Simulation summary

## HgTl2Te in R-3m
r2SCAN+rVV10 results
principal component of the electric field gradient at the thallium site: 7.52 ×10²¹ V/m²
thallium electric field gradient (EFG) asymmetry parameter: 0.02
principal component of the electric field gradient at the tellurium site: -16.2 ×10²¹ V/m²
tellurium electric field gradient (EFG) asymmetry parameter: 0.01

## CeHg2In3Br6 in C2/m
r2SCAN+U results
nearest-neighbour bond length d(Hg–In): 2.83 Å
nearest-neighbour bond length d(Ce–Br): 2.92 Å

## TiMo2NiP4 in P-3m1
r2SCAN meta-GGA results
abs(CQ) for Mo: 2.25 MHz
Mo NQR frequency ν_NQR (highest line): 0.676 MHz
principal component of the electric field gradient at the nickel site: -2.01 ×10²¹ V/m²
nickel electric field gradient (EFG) asymmetry parameter: 0.00
abs(CQ) for Ni: 7.89 MHz
Ni NQR frequency ν_NQR (highest line): 3.94 MHz

## ScHfCoRu in P4mm
r2SCAN meta-GGA results
bulk modulus: 148 GPa

## KPbAsCl6 in P312
r2SCAN + SOC results
valence-band spin splitting: 0.00 meV
conduction-band spin splitting Δc: 0.00 meV

## LaSi2 in P6/mmm
r2SCAN meta-GGA results
La-5d N(EF) per eV per La atom: 0.66
La-4f N(EF) per eV per La atom: 0.23
Si-3p N(EF) per eV per Si atom: 0.37

## Sc4Pt2Al in R-3m
r2SCAN meta-GGA results
remark: metallic, and in good metals electrons carry most of the heat
K/G: 2.74
longitudinal acoustic velocity: 4.74 km/s
transverse elastic wave velocity vt: 2.35 km/s
average acoustic velocity: 2.64 km/s
T_Debye: 290 K
amorphous limit of the lattice thermal conductivity: 0.72 W/m·K

## Sc2O2(SeO3) in P2_1/c
r2SCAN shifted to the HSE06 gap results
photon energy hν at the 1 per micron onset of direct absorption: 5.99 eV
theoretical E_onset − Eg: 0.16 eV
photon energy hν at the 10 per micron onset of direct absorption: 6.18 eV
absorption coefficient at 589 nm from direct transitions: 0.00 per μm
ideal PCE at 0.5 μm absorber thickness (direct transitions only): 0.0 %